Crystal  Symmetry  Theory  Calculated band gap E_g [eV]
Cs2TlAsF6  Fm-3m  HSE06  3.48
cesium tetraiodomercurate  #11  HSE06  2.82
Hf2ZrGeO8  #121  HSE06  6.01
AuAsSe  #14  HSE06  0.39
InTiTe2  #160  HSE06  0.00
Rb4LiMn3Br12  #229  r2SCAN+U+rVV10  0.00
Gd3BiO4I4  #38  HSE06  3.91
C2H9N2O5PTi  P21/c  HSE06  4.92